DFT results

When Rb3OI [Pm-3m] is calculated with HSE, the theoretical smallest direct band-gap energy Eg,dir is 1.71 eV.
We ran r²SCAN on TcAlC2 [P6_3/mmc] and found that its volume is 9 Å³ per atom.